Calculated properties

The reaction Cl* + aniline → NHPh* + HCl on Cl-terminated α-cristobalite SiO₂(101) (4.9 Cl/nm²) (1.63 nm² periodic slab model) was studied in r2SCAN+rVV10, where its atoms-in-molecules (AIM) charge of the reacting Si atom at the transition state equals 3.29 e, its atoms-in-molecules (AIM) charge of the reacting Cl atom at the transition state equals -0.74 e, its atoms-in-molecules (AIM) charge of the reacting N atom at the transition state equals -1.42 e and its atoms-in-molecules (AIM) charge of the reacting H atom at the transition state equals 0.49 e.
A Ga atom (neighbours O at 1.82, 1.87, 1.89 and 1.90 Å; nearest metal Zn at 2.88 Å; 5.29 Å from the defect) at an O vacancy holding one H (charge 0; as H on metal; the missing O was bonded to 2 Ga and 2 Zn; nearest metals Ga at 1.7 Å, Zn at 2.5 Å, Ga at 2.9 Å, In at 3.3 Å and Zn at 3.5 Å) in amorphous InGaZnO4 of low density (5.24 g/cm³) was studied in HSE06 on r2SCAN geometries (remark: not checked against measurements; a learned potential made the glass; this method's Ga and In couplings were 30 to 70% too small in two measured radicals; the isotropic part lacks core polarization; this form is never the stable one in HSE06), where its A_iso(⁶⁹Ga) equals 46.8 MHz, its principal value of A(⁶⁹Ga) with the smallest magnitude equals 44.2 MHz, its ⁶⁹Ga hyperfine principal value (intermediate in magnitude) equals 45.0 MHz and its gallium-69 principal hyperfine parameter A of largest magnitude equals 51.3 MHz.
Within PBEsol, the Al solute atom at the (0001) surface of ruthenium (Ru) [P6₃/mmc] ((01-19) vicinal slab, no reconstruction, alternating A/B steps, avg. terrace width 10.5 Å, step type: B (close-packed, triangular microfacet), coverage: 1 Al per 8.1 Å of step, adatom site: terrace hcp) (remark: converged only to about 0.04 eV) is found to have a work function change relative to the clean surface of -0.22 eV.
Within RPBE, the Σ51 (1 1 10)[1-10] symmetric tilt grain boundary in bcc W (remark: the same calculation in r2SCAN missed its lab check) is found to have a grain boundary energy of 2.042 J/m2.
Within r2SCAN, a substrate-free layer, 0.31 nm thick, parallel to the (111) plane of nickel disilicide (NiSi₂) [Fm-3m] ([10-1] transport at 300 K, 3 atomic layers, two Si-terminated surfaces with an as-cut outer Si–Ni interlayer distance of 0.78 Å) (remark: not checked against measurements) is found to have a ballistic conductance per unit width G/W of 4.20 G₀/nm, a ballistic electrical conductance divided by cross-section area of 1.05 ×10¹⁵ S/m², a conductance per unit cross section relative to bulk in the ballistic limit of 1.90 and a (σ/τ)/(σ/τ)_bulk at equal constant τ of 1.80.
An O atom (bonded to 1 In, 1 Ga and 2 Zn; to 1 In, 1 Ga and 1 Zn without the defect; 2.76 Å from the defect) at interstitial H (charge +1; as a hydroxyl; nearest metals Zn at 2.3 Å, Zn at 2.4 Å, In at 2.6 Å, In at 2.6 Å and In at 2.8 Å) in a-In–Ga–Zn–O with cation ratio In:Ga:Zn = 3:1:2 was studied in r2SCAN (remark: such values missed their lab check; a learned potential made the glass), where its oxygen-17 quadrupolar coupling C_Q equals -2.37 MHz and its EFG asymmetry parameter η equals 0.61.
Within collision-limit rate theory on r2SCAN-D4//ωB97X-D3(BJ), the homogeneous gas reaction in which ScBr₃ and AlCl₃ swap ligands to yield ScBr₂Cl and AlBrCl₂ (remark: not checked against measurements; no saddle was found, and the real rate may be far lower; the pair may be trapped as a complex) is found to have an upper bound on log10 k_HPL at 100 °C (k in cm³/molecule/s) of -9.7, an upper bound on log10 k_HPL at 200 °C (k in cm³/molecule/s) of -9.7, an upper bound on log10 k_HPL at 300 °C (k in cm³/molecule/s) of -9.6 and an upper bound on log10 k_HPL at 400 °C (k in cm³/molecule/s) of -9.6.
Within binary-encounter-Bethe (BEB) theory on Hartree-Fock orbitals with an ωB97M-V threshold, gaseous HfCl(NMe2)3 (name: chlorotris(dimethylamido)hafnium) (remark: not checked against measurements; Hartree-Fock's electronic state may differ from DFT's) is found to have a peak electron-impact TICS of 30.8 Å² and an electron kinetic energy at the ionisation cross-section peak (E_peak) of 74 eV.
3-atom W cluster on the TiN(111) surface terminated with a monolayer of NH substituting for the next N layer (unreacted adsorbed state) was studied in PBEsol (remark: the same calculation in r2SCAN+rVV10 missed its lab check; rests on an intact structure that is metastable against reacting with the surface; an idealized termination), where its energy of the heaped or upright form less the flat-lying form equals -3.63 eV.
A Si dopant on a Ge site in α-quartz germanium dioxide [P3₁21] (charge 0, atom: O with 1 Si at 1.63 Å and 1 Ge at 1.74 Å, 1.6 Å from the defect) was studied in PBEsol ΔSCF on r2SCAN geometries (remark: such values missed their lab check), where its O 1s core-level shift relative to the perfect crystal equals 0.12 eV.
Within r2SCAN with HSE06 band edges, Na on Al's site in InAl7N8 [Cm] (an ordered alloy, on the 2a site with 4 N neighbours at a mean 1.91 Å, with chemical potentials relative to the elements of -0.84 eV for Na and -3.06 eV for Al) (remark: not converged with the cell's size; not checked against measurements) is found to have a formation energy at the VBM for charge state -2 of 7.95 eV and a midgap formation energy of 3.42 eV.
Within HSE06 (partly with r2SCAN force constants) + T-matrix, a Hf dopant on a Ga site in α-gallium oxide (in the q = +1 charge state) (remark: not checked against measurements; the defect's scattering is probably a little low; a weak resonance can come from the cell's size) is found to have a phonon frequency at the scattering resonance of 3.0 THz.
a 5-layer stack of WS2 in AbA BaB CbC BaB AbA stacking (stacking listed bottom to top, anions in uppercase) was studied in rev-vdW-DF2 (remark: not checked against measurements), where its valence band edge Ev relative to the vacuum above the top surface equals -5.382 eV and its CBM vs. vacuum (top surface) equals -4.307 eV.
The reaction H(surface) + HF(g) → F(surface) + H2(g) on Si(100)-(2×1), with one H on each dimer atom, after replacing 1.7 H per nm² by F (1.18 nm² cell) was studied in RPBE//r2SCAN+rVV10 (remark: r2SCAN+rVV10 missed its lab check on metals), where its mean energy change of the reaction on going from zero to this coverage equals -0.85 eV and its ΔEr averaged over the coverage interval starting at 0.8 nm⁻² and ending at this coverage equals -0.85 eV.
Within PBEsol, P42/nmc-phase Hf₀.₅Zr₀.₅O₂ with 6.25% La cation substitution, charge-compensated by vacancies on 1.56% of O sites, plus uncompensated vacancies on another 3.12% of O sites (σ = 0, single SQS configuration, Hf₁₅Zr₁₅La₂O₆₁) (remark: not checked against measurements; the tetragonal cell is distorted, and is tetragonal only on average) is found to have a tr(ε∞)/3 of 5.85.
Within PBEsol, wurtzite-type GaN with magnesium substituted on 25% and hafnium on 25% of the cation sites (single-domain, fully relaxed Ga₂₄Mg₁₂Hf₁₂N₄₈ supercell, one special quasi-random structure) (remark: not checked against measurements) is found to have an elastic modulus C11 of 245 GPa, an elastic modulus C12 of 123 GPa, an elastic modulus C13 of 110 GPa, an elastic modulus C33 of 163 GPa and an elastic modulus C44 of 71 GPa.
Within rev-vdW-DF2, the band of the antisymmetric deformation of CH3 bonded to N (mixed with the antisymmetric deformation of CH3 bonded to Si; 4 modes per cell) at the reacting site after the step O-H* + SiMe2(NMe2)2 → O-SiMe2(NMe2)* + HNMe2 on hydroxylated α-Al2O3(0001), with 15.3 bridging OH per nm² (1.4 nm² cell) (remark: not checked against measurements; the product may have lower forms) is found to have an infrared intensity I⊥ (per cell, field perpendicular to the surface plane) of 12 km/mol.
the gas-phase dissociative electron attachment e⁻ + MoPhCl5 → MoPhCl4⁻ + Cl was studied in ωB97M-V//ωB97X-D3(BJ) (remark: not checked against measurements; far from the other functionals), where its thermodynamic energy threshold E_thr at 0 K equals -2.99 eV.
Sc substituting for Al at the 180° domain wall on (10-10) in wurtzite AlN (zigzag IDB*, εxx = εyy = -2% with z along the polar axis, charge q = 0, 1 defect per 92 Å² of domain wall) was studied in r2SCAN on r2SCAN+rVV10 geometries (remark: not checked against measurements), where its defect–domain-wall binding energy (positive = attractive) equals 0.022 eV and its abs(ΔE) between the two domains equals 0.000 eV.
The reaction Si-O + H2O → Si-OH + H-O of one molecule with one Si-O bond in amorphous phase of HfSiO₄ (one representative site, d(Si–O) = 1.62 Å, ∠Si–O–Si = 140°, attacked Si bound to 4 O, leaving O to 2 Si) was studied in PBE0-D3(BJ) on r2SCAN+rVV10 geometries (remark: barely checked against measurements; a learned potential made the glass; other bonds change too; probably about 0.2 eV too low, to judge by coupled cluster on molecules; the search is unsure in glasses with a metal; the highest of 2 saddles; includes the molecule's move from another atom, where it may react more easily), where its activation energy Ea from the lowest-energy pre-reaction state at the bond equals 2.69 eV.
HfCl4 adsorbed on a full inhibitor layer of aniline (bound by aniline → C6H6N* + ½ H2; 4.3 per nm²), less one molecule per cell, on clean NiAl (110) facet (0.92 nm² periodic slab model) was studied in optB88-vdW//r2SCAN+rVV10 (remark: not checked against measurements), where its molecular adsorption energy (negative if bound) equals -0.78 eV.
the decomposition of surface-bound CH₃CH₂OH to surface-bound CH₃CHOH and H on Mo(110) with 1.8 coadsorbed CH₂CHCHCH₂ per nm² (periodic surface cell of 1.12 square nanometres) was studied in RPBE//rev-vdW-DF2 (remark: not checked against measurements), where its ΔEr (each adsorbed species calculated separately) equals -0.16 eV.
Within HSE06, Mg on Hf's site in a stack of amorphous HfO2 between TiN(001) electrodes with 5.2 more O per nm² (3.1 Å from the electrode's outer plane at interface 1, in the amorphous HfO2, at a site bonded to 1 N + 7 O, 8.6×10¹³ per cm²) (remark: one site in one model; includes a wider rearrangement of the stack; a hybrid's energy for a metal is a doubtful reference; not checked against measurements) is found to have a formation energy at the electrode's Fermi level (against hcp Mg and hcp Hf) of 3.17 eV.
Within CCSD(T)//ωB97X-D3(BJ), gaseous GaCpMe (name: (cyclopentadienyl)(methyl)gallium) (remark: not checked against measurements) is found to have a vertical ionisation energy (VIE) of 6.81 eV, an adiabatic ionization potential of 5.35 eV, an EA_vert of 0.90 eV, an adiabatic electron affinity (AEA) for forming the rearranged anion of 1.70 eV and a vertical photodetachment energy of the anion in its rearranged form of 2.43 eV.